DFT results

compound & space group & case & theory & remark & result \\
\hline
hydroxylated (101) face of α-cristobalite SiO2 with 4.9 OH nm⁻² present as single silanols & - & band of the bend of OH bonded to Si (mixed with the Si-O stretch of OH bonded to Si; the 2nd highest in wavenumber of 3 such; one mode per cell) at the reacting site before the step Zr-O-H* + HfCl4 → Zr-O-HfCl3* + HCl (earlier: ZrCl4 binds at O-H and loses Cl as HCl, then H2O replaces the grafted group's Cl with OH, releasing HCl (three times)), cell area 1.6 nm² & r²SCAN+rVV10 & - & relative contribution of the named vibration to the band 51 % \\
ZrSiO4 & I41/amd & vacancy of Zr, charge -1, spin 1/2, about C1 symmetry, nucleus: Si with 4 O at 1.63 Å, 3.47 Å from the atom with the most spin & r²SCAN on HSE06 geometries & this charge is never the stable one; the state is in doubt & Voronoi spin population of the atom 0.000 electrons \\
Si & #227 & interstitial Zr at the perfect 60° dislocation, Burgers vector 1/2⟨110⟩, line along ⟨110⟩, glide plane (111), core structure: glide set, with a 5/7 ring and its core atoms paired along the line, one defect per 15.4 Å of line & HSE06 on r²SCAN geometries & not checked against measurements & thermodynamically stable defect charge state at the core, midgap Fermi level 1 e; ground-state charge of the defect in bulk material away from the dislocation, E_F at the middle of the band gap 1 e; Fermi level above the bulk VBM at which the defect at the core changes between charge states +1 and 0 0.59 eV; bulk defect level (+3/+2) above E_v 0.01 eV; bulk defect level (+2/+1) above E_v 0.16 eV; bulk defect level (+1/0) above E_v 0.95 eV \\
free-standing rs-GaN(110) (bulk space group Fm-3m, thickness of 10 cation layers) & - & 5 adsorbed H2O per face in a 2×2 cell (50 Å²) & PBEsol on r²SCAN+rVV10 geometries & the same calculation in r2SCAN+rVV10 missed its lab check; the bare film is only metastable & E_ads per H2O on the clean slab (negative if exothermic) -2.604 eV \\